DFT results

crystal	space group	case	theory	remark	result
K4PtP2	R-3m	neutral P vacancy, 28-atom cell	r2SCAN+SOC	-	mean density of states in a window of roughly ±0.4 eV centred on E_F 0.627 states/eV per atom
orthorhombic NbPt2	Immm	point defect Ni(Pt), 1 of 18 replaced	r2SCAN+rVV10	-	mean density of states in a window of roughly ±0.4 eV centred on E_F 0.537 states/eV per atom
monoclinic Ir4Ni	C2/m	-	DFT-PBEsol	-	mean density of states in a window of roughly ±0.4 eV centred on E_F 1.147 states/eV per atom; spin polarisation of the electronic states near the Fermi level -1.28 %; maximum local spin moment 0.055 Bohr magnetons
tetragonal CsCu4S3	P4/mmm	-	DFT-PBEsol	-	mean density of states in a window of roughly ±0.4 eV centred on E_F 0.508 states/eV per atom
La3Al2	P4/mbm	Ga substituting for Al, 25% Ga	DFT (LDA)	-	mean density of states in a window of roughly ±0.4 eV centred on E_F 1.327 states/eV per atom
tetragonal C2SiTa2V	I4mm	neutral point defect Va(Ta) (5-fold site), calculated in a cell of 30 atoms	DFT-PBEsol	-	mean density of states in a window of roughly ±0.4 eV centred on E_F 0.355 states/eV per atom
rhombohedral Hf2PSe2	R-3m	-	optB88-vdW	-	mean density of states in a window of roughly ±0.4 eV centred on E_F 0.291 states/eV per atom
cubic perovskite BaMoO3	Pm-3m	-	DFT-PBEsol	-	mean density of states in a window of roughly ±0.4 eV centred on E_F 0.389 states/eV per atom
monoclinic N6ScZr5	C2/m	-	GAM	-	mean density of states in a window of roughly ±0.4 eV centred on E_F 0.324 states/eV per atom
SrAu3Sn3	Pmmn	neutral Au vacancy (7-fold site), 28-atom cell	DFT (r2SCAN)	-	mean density of states in a window of roughly ±0.4 eV centred on E_F 0.331 states/eV per atom
trigonal Hf3SSe3Te2	P3m1	neutral point defect Va(Te) (site 1 of 2), calculated in a cell of 36 atoms	rVV10	-	mean density of states in a window of roughly ±0.4 eV centred on E_F 0.315 states/eV per atom
cubic K2O6RuSc	Fm-3m	-	DFT (r2SCAN)	-	mean density of states in a window of roughly ±0.4 eV centred on E_F 0.397 states/eV per atom
rhombohedral Ag12AuSn6	R-3	neutral point defect O(i), calculated in a cell of 38 atoms	DFT (r2SCAN)	-	mean density of states in a window of roughly ±0.4 eV centred on E_F 0.318 states/eV per atom
tetragonal CaFe2PSi	I4mm	neutral point defect Va(Si), calculated in a cell of 25 atoms	hybrid DFT (HSE06)	doubtful: the cells may be in different spin or electronic states, so their differences needn't come from the stated change	mean density of states in a window of roughly ±0.4 eV centred on E_F 0.218 states/eV per atom; total magnetization of the cell 25.3 Bohr magnetons
tetragonal LaRh4Sb3Sr2	P-4m2	neutral point defect Va(Sb) (4-fold site), calculated in a cell of 30 atoms	DFT (r2SCAN)	-	mean density of states in a window of roughly ±0.4 eV centred on E_F 0.651 states/eV per atom
CsCl-type LiPb	-	-	DFT-PBEsol	-	mean density of states in a window of roughly ±0.4 eV centred on E_F 0.345 states/eV per atom
tetragonal RhTi2	I4/mmm	vanadium incorporated on the Ti sublattice, 1 of 18 replaced	DFT (r2SCAN)	-	mean density of states in a window of roughly ±0.4 eV centred on E_F 0.552 states/eV per atom
Mg2Ga5	I4/mmm	neutral Mg vacancy, 28-atom cell	optPBE-vdW	-	mean density of states in a window of roughly ±0.4 eV centred on E_F 0.316 states/eV per atom
tetragonal SScZr	P4/nmm	neutral point defect Sc(Zr), calculated in a cell of 24 atoms	DFT-PBEsol	-	mean density of states in a window of roughly ±0.4 eV centred on E_F 0.762 states/eV per atom
rhombohedral Ba2InPd3	R-3m	-	TM	-	mean density of states in a window of roughly ±0.4 eV centred on E_F 0.600 states/eV per atom
tetragonal NiRh3Zn4	P4/mmm	-	DFT (r2SCAN)	-	mean density of states in a window of roughly ±0.4 eV centred on E_F 0.585 states/eV per atom
AuCu3-type Pb3U	-	point defect Cd(Pb), 1 of 24 replaced	DFT (r2SCAN)	not the ground state; doubtful: the cells may be in different spin or electronic states, so their differences needn't come from the stated change	mean density of states in a window of roughly ±0.4 eV centred on E_F 0.846 states/eV per atom; spin polarisation of the electronic states near the Fermi level 38.14 %; total magnetization of the cell 22.4 Bohr magnetons; maximum local spin moment 2.647 Bohr magnetons
CaPtGa	P-6m2	neutral Pt vacancy, 36-atom cell	HISS	-	mean density of states in a window of roughly ±0.4 eV centred on E_F 0.449 states/eV per atom
hexagonal Ir2PdW	P-6m2	point defect Pt(Pd), +0.75% (0001) epitaxial strain, dopant fraction 1/9	DFT-PBEsol	-	mean density of states in a window of roughly ±0.4 eV centred on E_F 0.760 states/eV per atom